Simulation summary

## Mo1 W1(100) surface (Cmmm), 7.8 Å film
PBEsol results
average distance from each atom to its closest neighbor: 2.642 Å
film thickness measured between the outermost atomic centers: 6.011 Å
smallest interatomic separation: 2.614 Å

## beta-Co(111) surface, 8.0 Å film
PBEsol results
average distance from each atom to its closest neighbor: 2.392 Å
film thickness measured between the outermost atomic centers: 5.913 Å
smallest interatomic separation: 2.392 Å

## wurtzite BeO (P63mc), (10-10) surface, 9.3 Å film
PBEsol results
average distance from each atom to its closest neighbor: 1.586 Å
film thickness measured between the outermost atomic centers: 7.711 Å
smallest interatomic separation: 1.503 Å

## Ni2 P2 Th1(100) surface (P4/nmm), 8.1 Å film
r²SCAN results
average distance from each atom to its closest neighbor: 2.365 Å
film thickness measured between the outermost atomic centers: 6.697 Å
smallest interatomic separation: 2.193 Å

## Mo1 Ru1(11-20) surface (P-6m2), 4.1 Å film
PBEsol results
average distance from each atom to its closest neighbor: 2.519 Å
film thickness measured between the outermost atomic centers: 2.511 Å
smallest interatomic separation: 2.487 Å

## Ca2 N1(11-20) surface (R-3m), 9.0 Å film
PBE results
average distance from each atom to its closest neighbor: 2.289 Å
film thickness measured between the outermost atomic centers: 7.148 Å
smallest interatomic separation: 2.204 Å

## Ag1 As2 Co1(11-20) surface (P-3m1), 5.7 Å film
PBE results
average distance from each atom to its closest neighbor: 2.426 Å
film thickness measured between the outermost atomic centers: 4.038 Å
smallest interatomic separation: 2.296 Å

## S2 Se2 Sn1 Zr1 (Pm), 2D form, 2 layers
PBE+D3(BJ) results
average distance from each atom to its closest neighbor: 2.583 Å
out-of-plane distance between the outermost atoms: 9.104 Å
mean interlayer spacing ⟨d⟩: 5.985 Å